Simulation summary

Task: estimate the ωB97M-V//ωB97X-D3(BJ) result for the gas-phase dissociation Mo(C2Me2)(CO)4⁺ → Mo(C2Me2)(CO)3 + CO⁺ (C2Me2: 2-butyne) (remark: not checked against measurements).
Answer: E_diss at 0 K 8.73 eV

Q: What does ωB97M-V//ωB97X-D3(BJ) give for the gas-phase ion-pair formation e⁻ + CH3CCl3 → CH3CCl2⁺ + Cl⁻ + e⁻ (parent molecule: 1,1,1-trichloroethane) (remark: not checked against measurements)?
A: The Eth (thermochemical, 0 K) is 7.13 eV.

Q: What does optB88-vdW//r2SCAN+rVV10 give for the reaction O-H* + benzaldehyde → O-(benzaldehyde·H)* on amorphous Al2O3 with 7.2 OH per nm² (1.11 nm² cell) (remark: not checked against measurements; one patch of a glass that a learned potential made; other bonds change too; the path is probably at a poor site; the slab has a lower form)?
A: The reaction energy from the separated reactants to the adsorbed products, with the surface annealed is -0.94 eV.

Task: estimate the RPBE ΔSCF on r2SCAN+rVV10 geometries result for an N atom (bonded to 2 H and C) of gaseous tert-butylamine (tBuNH2) (molecule in isolation).
Answer: N 1s photoelectron peak position on a vacuum-referenced binding-energy scale calibrated with one experimental line 404.49 eV and XPS chemical shift of N 1s vs. N bonded to 3 H in NH₃(g) -1.03 eV

Q: What does r²SCAN give for an added fluorine atom in amorphous WSi₂ (one cell, deepest site, neighbors: Si (1.73 Å), Si (2.36 Å), Si (2.45 Å), ZPE excluded) (remark: not checked against measurements; a learned potential made the glass)?
A: The solution energy E_sol at the lowest-energy site (per atom, referenced to F₂ gas) is -2.80 eV.

Task: estimate the harmonic transition-state theory on RPBE//rev-vdW-DF2 result for the reaction MoBr4* + Si* → MoBr3* + SiBr* on Mo/Si-terminated tetragonal MoSi2(110).
Answer: log10 of the forward rate constant in s⁻¹ at 200 °C, per site at unit coverages 2.4, log10 of the forward rate constant in s⁻¹ at 300 °C, per site at unit coverages 4.3, log10 of the forward rate constant in s⁻¹ at 400 °C, per site at unit coverages 5.6 and lg(k_rev/s⁻¹) at 300 °C, site-normalised, unit coverages 9.0

Q: What does r²SCAN give for N on O's site in amorphous InGaZnO4 (at an O site originally bonded to Ga at 1.88 Å, Zn at 2.06 Å, Ga at 2.15 Å, In at 2.18 Å) (remark: a learned potential made the glass; not checked against measurements, and a related check on crystals missed; one site in one model; may include the glass's own relaxation; includes a lasting rearrangement of the glass)?
A: The trap level Et − Ev (1+/1-) is 0.48 eV.

Q: What does HSE06 on r2SCAN+rVV10 geometries give for wurtzite AlN alloyed with Sc at 4.17% of the cation sites (zero stress, one Al₄₆Sc₂N₄₈ SQS supercell, coherent switching path through the planar layered-hexagonal structure) (remark: not checked against measurements)?
A: The polarization reversal barrier is 202.4 meV per formula unit.

Task: estimate the rev-vdW-DF2 result for the band of the symmetric P-H stretch of PH2 bonded to Si (one mode per cell) at the reacting site after the step PH3(g) → PH2* + H* (at two neighbouring top atoms (bare Si and bare Si)) on H-terminated Si(111) (apart from the reaction site) (cell covering 1.2 square nanometres) (remark: not checked against measurements; the product may have lower forms).
Answer: infrared intensity I⊥ (per cell, field perpendicular to the surface plane) 2.6 km/mol

Q: What does PBEsol on rescaled r2SCAN geometries give for a free-standing 0.6 nm diameter [110] nanowire of TiAl intermetallic in #123 (indices of the four-atom cell, 5 atoms per repeat, as Al3Ti2, 300 K, current along the wire) (remark: not checked against measurements)?
A: The ballistic conductance is 3.55 G₀, the area-normalized ballistic conductance is 0.973 ×10¹⁵ S/m², the Sharvin conductance per unit area relative to the bulk value is 1.10, the (σ/τ)/(σ/τ)_bulk at equal constant τ is 1.07 and the percentage of ballistic conductance carried by majority-spin electrons is 49 %.

Q: What does transition-state theory with Eckart tunneling on ωB97M-V//ωB97X-D3(BJ) give for the gas-phase silylation MoBr4 + SiH4 → Mo(SiH3)Br3 + HBr (remark: not checked against measurements)?
A: The log₁₀ of the second-order rate constant (cm³ molecule⁻¹ s⁻¹) in the infinite-pressure limit at 100 °C is -31.0, the log₁₀ of the second-order rate constant (cm³ molecule⁻¹ s⁻¹) in the infinite-pressure limit at 200 °C is -27.0, the log₁₀ of the second-order rate constant (cm³ molecule⁻¹ s⁻¹) in the infinite-pressure limit at 300 °C is -24.4 and the log₁₀ of the second-order rate constant (cm³ molecule⁻¹ s⁻¹) in the infinite-pressure limit at 400 °C is -22.4.

Q: What does r2SCAN-D4/SMD//B3LYP-D4 with no outer waters and a literature proton hydration energy give for the reaction [Ru(C₃H₄N₂)(H₂O)₅]³⁺ ⇌ [Ru(C₃H₄N₂)(OH)(H₂O)₄]²⁺ + H⁺ in aqueous solution (ligand, in any protonation state: pyrazole) (remark: the same calculation in ωB97M-V/SMD missed its lab check; the method's mean absolute error on like measurements is 4.0 log units)?
A: The pKa value at 25 °C is -5.5.